At the DFT-r2SCAN level, trigonal CaScIrO$_{6}$ (space group P$\bar{3}$1c, no. 163) shows a Curie temperature of 118 K, a spin wave stiffness of 100 meV Å² and an exchange stiffness of 0.68 pJ/m.